DFT results

Crystal & Space group & System & Functional & Remark & Result \\
\hline
Zn4STe3 & R3m & - & rMS-RPBEl & - & energy of formation -0.5 eV/atom \\
Mn2SiGe & P2_1 & - & PBEsol & - & bulk modulus 207 GPa \\
YBO2Se & Cmc2_1 & +1.2% uniaxial strain along [010] & HSE06 & - & volume 20 Å³/atom \\
InGaAl3P5 & R3m & - & PBEsol & - & theoretical smallest direct gap 1.289 eV \\
Ni5Pt3 & I-4m2 & - & EAM (force field) & without LO-TO splitting & top optical phonon 267 cm-1 \\
strontium aluminum niobate & P4/mmm & P4/mmm order with 67% unlike pairs & MACE-MPA-0 (machine-learned potential) & - & volume 12 Å³/atom \\
Ca3Sc2HfO9 & P-3m1 & - & r2SCAN & - & density 4.336 g/cm³; mean distance to the nearest neighbour 2.152 Å; lattice constant a 5.743 Å; lattice constant c 7.142 Å; mean distance from the Ca site to its 12 nearest neighbours 2.885 Å \\
NbTaK2O6 & Cm & +1% uniaxial strain along [001] & HSE06 & doubtful & hole mass (harmonic mean over directions) 1.602 m_e \\
Ni2Ag3 & I4/mmm & - & HSE06 & doubtful: the cell isn't fully relaxed & density of states within about 0.2 eV of the Fermi level 0.283 states/eV per atom; spin polarisation near the Fermi level -14.48 %; largest spin moment on one atom 1.011 μB \\
Ni2Cu4Al & R3m & -0.8% biaxial strain in the (0001) plane & HSE06 & - & net moment 0.2 μB/atom \\
SnGeS3 & - & sheet, +2% biaxial strain in its plane & PBEsol & - & energy relative to the unstrained cell 2.481 meV/atom; mean in-plane stress, positive in tension 0.658 N/m \\
Sr2CN2H2 & P-3m1 & - & HSE06+BSE & - & binding energy of the lowest direct exciton 0.951 eV; energy of the lowest bright exciton 3.915 eV; refractive index at 589 nm with excitons 2.007 \\
NaLiRaSnSe4 & I-4 & -1.6% biaxial strain in the (001) plane & r2SCAN & - & theoretical band gap 2.4 eV \\
C10H6S2 & P-1 & at 1 GPa & LDA & - & theoretical smallest direct gap 2.398 eV \\
Ga4Hf5 & P6_3/mcm & - & r2SCAN & - & density of states within about 0.4 eV of the Fermi level 0.800 states/eV per atom \\
Al2In4Sb3As3 & P-4m2 & -2.4% biaxial strain in the (001) plane & r2SCAN & - & volume 29 Å³/atom \\